Simulation summary

Q: What does r2SCAN+rVV10 give for PtO2(NO2)(NO3) (space group P21/m, #11)?
A: The net moment is 0.00 μB/atom.

Q: What does r2SCAN meta-GGA give for Cr2Ge (space group P31m, #157)?
A: The largest atomic moment is 3.19 μB, the magnetisation is 0.00 T and the size of the spin polarisation at Fermi level is 0.00 %.

Q: What does the RPA on formation and cohesion (on r2SCAN's orbitals) give for MgB7 (space group Imma, #74)?
A: The formation energy by the RPA is -0.16 eV per atom and the cohesive energy by the RPA is 5.22 eV per atom.

Task: estimate the r2SCAN+rVV10 result for TiRu2O7 (space group P21/c, #14).
Answer: energy of formation -1.76 eV/atom

Task: estimate the r2SCAN meta-GGA result for Cu2CdSiTeSe3 (space group Cm).
Answer: bulk modulus 63 GPa

Q: What does the RPA on formation and cohesion (on r2SCAN's orbitals) give for half-Heusler NbCoSb (remark: from ferromagnetic hcp Co)?
A: The formation energy by the RPA is -0.26 eV per atom.

Q: What does r2SCAN+U give for FeSc2Ga2O6N (space group P63mc)?
A: The density is 4.90 g/cm³ and the energy above competing phases is 65 meV/atom.

Task: estimate the HSE06 hybrid DFT result for NaBaAlWO6 (space group P1).
Answer: computed least direct gap 4.82 eV

Task: estimate the r2SCAN meta-GGA result for SrZrO3 (space group C2221, #20).
Answer: electronic permittivity by r2SCAN 3.90

Task: estimate the r2SCAN+rVV10 result for Ni3PdSb3 (space group P21/m, #11).
Answer: net moment 0.00 μB/atom

Task: estimate the r2SCAN meta-GGA result for La2CuMnAsO2Te (space group P4/nmm, #129).
Answer: energy of formation -2.14 eV/atom

Q: What does r2SCAN meta-GGA give for the (10-1) surface of ZrNb2MoAs4 (space group Pm)?
A: The surface energy is 1.33 J/m2.

Q: What does r2SCAN+rVV10 give for YIF8 (space group P-1, #2)?
A: The net moment is 0.00 μB/atom.

Q: What does r2SCAN meta-GGA give for NiAs-type CuSn?
A: The net moment is 0.00 μB/atom.

Task: estimate the r2SCAN meta-GGA result for Ca3LaGaSb4 (space group Cmcm).
Answer: density 4.83 g/cm³, energy above competing phases 33 meV/atom, cohesive energy 3.66 eV/atom and states at Fermi level 0.09 per eV per atom

Task: estimate the r2SCAN+U+rVV10 result for NiF4 (space group C2/m, #12).
Answer: density 4.12 g/cm³ and states at Fermi level 0.287 per eV per atom

Task: estimate the r2SCAN meta-GGA result for LuGa3O6 (space group Pbca, #61).
Answer: computed least direct gap 3.28 eV

Task: estimate the r2SCAN meta-GGA result for B2S3 (space group I213, #199).
Answer: density 0.59 g/cm³, energy above competing phases 24 meV/atom and cohesive energy 4.72 eV/atom
When B2S3 (amorphous, vitreous) is measured, the density is 1.55 g/cm³. When B2S3 (phase not stated) is measured, the cohesive energy is 4.4 eV per atom (heats of formation).

Q: What does r2SCAN meta-GGA give for Hf2Ti5 (space group R-3m, #166)?
A: The net moment is 0.00 μB/atom.

Task: estimate the DFT (PBEsol) result for Co2PdZn2 (space group I4/mmm).
Answer: shear modulus 63 GPa and Young's modulus 169 GPa

Task: estimate the r2SCAN+rVV10 result for Mg3NTe2 (space group Pmm2, #25).
Answer: volume 24.3 Å³/atom

Task: estimate the r2SCAN meta-GGA result for AuInHfF6 (space group P21/c, #14).
Answer: volume 14.9 Å³/atom

Q: What does LAK give for LiCaP (space group Pm, #6)?
A: The volume is 19.4 Å³/atom.

Task: estimate the r2SCAN+rVV10 result for PtAu2O5 (space group P21/c, #14).
Answer: energy of formation -0.32 eV/atom